TiO2 (structure type: anatase), (101) epitaxial film at a biaxial misfit strain of +2%, C2/m phase / r²SCAN+rVV10 (remark: not checked against measurements) / O weight at the valence band maximum (VBM) 0.98 / titanium character of the conduction-band-edge states 0.98
Ruddlesden-Popper Sr4Ti3O10, stress-free, space group Cmce / r²SCAN+rVV10 (remark: not checked against measurements; its symmetry isn't settled) / O weight at the valence band maximum (VBM) 0.98 / titanium character of the conduction-band-edge states 0.95
Ca-substituted rutile TiO2 (16-f.u. supercell, 1 Ca_Ti, 1 oxygen vacancy), lowest arrangement found, stress-free, space group Fmm2 / r²SCAN+rVV10 (remark: not checked against measurements; the rutile cell can't hold a distortion that may lower it) / O weight at the valence band maximum (VBM) 0.98 / titanium character of the conduction-band-edge states 0.94 / oxygen character of the conduction-band-edge states 0.06
anatase TiO2:Y (2 Y replacing Ti, 1 O vacancy, 8-formula-unit cell), minimum-energy configuration among those examined, symmetry P1, at zero applied stress / r²SCAN+rVV10 (remark: not checked against measurements; the anatase cell is probably only metastable; the anatase cell is partly reconstructed) / O weight at the valence band maximum (VBM) 0.91 / Ti weight at the valence band maximum (VBM) 0.07 / titanium character of the conduction-band-edge states 0.95 / oxygen character of the conduction-band-edge states 0.05
rutile-phase TiO2 doped substitutionally with 1 Sc in place of Ti and interstitially with 1 H per 16 formula units, minimum-energy configuration among those examined, symmetry P1, at zero applied stress / r²SCAN+rVV10 (remark: not checked against measurements; the rutile cell can't hold a distortion that may lower it) / O weight at the valence band maximum (VBM) 0.97 / titanium character of the conduction-band-edge states 0.95 / oxygen character of the conduction-band-edge states 0.05
TiO2/ZrO2 superlattice (rutile phase, (110) stacking), (m, n) = (1, 3) cation planes, stress σ = 0, SG Pm / r²SCAN+rVV10 (remark: not checked against measurements) / O weight at the valence band maximum (VBM) 0.99 / titanium character of the conduction-band-edge states 0.86 / oxygen character of the conduction-band-edge states 0.09 / zirconium character of the conduction-band-edge states 0.05
CaTiO3 in the perovskite structure with 2 Y and 2 Al substituting for Ca and Ti, respectively, per 8 f.u., single stress-free SQS cell, P1 / r²SCAN+rVV10 (remark: not checked against measurements) / O weight at the valence band maximum (VBM) 0.93 / titanium character of the conduction-band-edge states 0.94
perovskite SrTiO3, (001) film at +3% biaxial strain, space group Ima2 / r²SCAN+rVV10 (remark: not checked against measurements) / O weight at the valence band maximum (VBM) 0.97 / titanium character of the conduction-band-edge states 0.91 / oxygen character of the conduction-band-edge states 0.06
perovskite-type CaTiO3 in which tin replaces 1 of the titanium atoms in 8 formula units, P1 symmetry, relaxed to zero stress / r²SCAN+rVV10 (remark: not checked against measurements) / O weight at the valence band maximum (VBM) 0.95 / titanium character of the conduction-band-edge states 0.95
anatase TiO2:Er (2 Er replacing Ti, 1 O vacancy, 8-formula-unit cell), minimum-energy configuration among those examined, symmetry P1, at zero applied stress / r²SCAN+rVV10 (remark: not checked against measurements; the anatase cell is probably only metastable; the anatase cell is partly reconstructed; 4f levels left out) / O weight at the valence band maximum (VBM) 0.90 / Ti weight at the valence band maximum (VBM) 0.07 / titanium character of the conduction-band-edge states 0.94 / oxygen character of the conduction-band-edge states 0.05
8-formula-unit anatase TiO2 cell containing 1 Ba_Ti and 2 F_O, lowest-energy configuration found, relaxed to zero stress, space group P-42m / r²SCAN+rVV10 (remark: not checked against measurements) / O weight at the valence band maximum (VBM) 0.92 / F weight at the valence band maximum (VBM) 0.05 / titanium character of the conduction-band-edge states 0.98
anatase cell of 8 TiO2 units with 4 of its titanium atoms replaced by tellurium, single stress-free SQS cell, P1 / r²SCAN+rVV10 (remark: not checked against measurements; the anatase cell is partly reconstructed; functionals give different forms of the anatase cell) / O weight at the valence band maximum (VBM) 0.87 / Te weight at the valence band maximum (VBM) 0.11 / titanium character of the conduction-band-edge states 0.93 / oxygen character of the conduction-band-edge states 0.06
perovskite LaAlO3, (001) film at -2% biaxial strain, space group I4/mcm / r²SCAN+rVV10 (remark: not checked against measurements) / O weight at the valence band maximum (VBM) 0.96 / lanthanum character of the conduction-band-edge states 0.90 / oxygen character of the conduction-band-edge states 0.10
Sc-substituted rutile TiO2 (8-f.u. supercell, 2 Sc_Ti, 1 oxygen vacancy), lowest-energy configuration found, (101) film coherently strained to MoO2, space group P1 / r²SCAN+rVV10 (remark: not checked against measurements) / O weight at the valence band maximum (VBM) 0.98 / titanium character of the conduction-band-edge states 0.89 / oxygen character of the conduction-band-edge states 0.09
(Be, H) co-doped anatase TiO2 (1 Be_Ti + 2 H_i in 8 f.u.), minimum-energy configuration among those examined, symmetry P1, at zero applied stress / r²SCAN+rVV10 (remark: not checked against measurements) / O weight at the valence band maximum (VBM) 0.96 / titanium character of the conduction-band-edge states 0.97
NaCl-type MgO with 4 Be substituted for Mg per 16 formula units, (111) epilayer at -2% biaxial strain, single SQS cell of P1 symmetry / r²SCAN+rVV10 (remark: not checked against measurements; for one orientation of the dopants) / O weight at the valence band maximum (VBM) 0.97 / oxygen character of the conduction-band-edge states 0.50 / magnesium character of the conduction-band-edge states 0.31 / beryllium character of the conduction-band-edge states 0.19
rutile TiO2 supercell (8 formula units) with 1 Bi substituting for Ti and 1 F for O, lowest in energy of the arrangements tried, relaxed to σij = 0, Cm space group / r²SCAN+rVV10 (remark: not checked against measurements) / O weight at the valence band maximum (VBM) 0.59 / Bi weight at the valence band maximum (VBM) 0.25 / Ti weight at the valence band maximum (VBM) 0.15 / titanium character of the conduction-band-edge states 0.95
perovskite SrTiO3 with 1 Zn substituting for Ti and 1 O vacancy per 8 formula units, minimum-energy configuration among those examined, symmetry P1, at zero applied stress / r²SCAN+rVV10 (remark: not checked against measurements; its symmetry isn't settled) / O weight at the valence band maximum (VBM) 0.73 / Zn weight at the valence band maximum (VBM) 0.22 / Ti weight at the valence band maximum (VBM) 0.05 / titanium character of the conduction-band-edge states 0.95
perovskite (SrHfO3)_8 cell with Al occupying 1 and Nb occupying 1 of the Hf positions, lowest-energy configuration found, relaxed to zero stress, space group P-1 / r²SCAN+rVV10 (remark: not checked against measurements) / O weight at the valence band maximum (VBM) 0.96 / niobium character of the conduction-band-edge states 0.61 / hafnium character of the conduction-band-edge states 0.22 / oxygen character of the conduction-band-edge states 0.14
rutile-structured TiO2, (101) film clamped to the lattice of SnO2, space group Pc / r²SCAN+rVV10 (remark: not checked against measurements) / O weight at the valence band maximum (VBM) 0.96 / titanium character of the conduction-band-edge states 0.96
rutile TiO2 with 2 Lu for Ti and 1 O vacancy in 12 formula units, lowest arrangement found, stress-free, space group Pm / r²SCAN+rVV10 (remark: not checked against measurements; the rutile cell can't hold a distortion that may lower it; 4f levels left out) / O weight at the valence band maximum (VBM) 0.98 / titanium character of the conduction-band-edge states 0.89 / oxygen character of the conduction-band-edge states 0.09
perovskite-type SrTiO3 in which barium replaces 1 of the strontium atoms in 4 formula units, (001) film clamped to the lattice of SrVO3, space group Cmm2 / r²SCAN+rVV10 (remark: not checked against measurements; for one orientation of the dopants) / O weight at the valence band maximum (VBM) 0.98 / titanium character of the conduction-band-edge states 0.95
Ruddlesden-Popper Sr2TiO4 with 1 Pb for Sr in 4 formula units, stress-free, space group Cm / r²SCAN+rVV10 (remark: not checked against measurements) / O weight at the valence band maximum (VBM) 0.65 / Pb weight at the valence band maximum (VBM) 0.32 / titanium character of the conduction-band-edge states 0.95
rutile TiO2 with 1 Si for Ti in 8 formula units, (001) film at -2% biaxial strain, space group C2/m / r²SCAN+rVV10 (remark: not checked against measurements) / O weight at the valence band maximum (VBM) 0.99 / titanium character of the conduction-band-edge states 0.93 / oxygen character of the conduction-band-edge states 0.06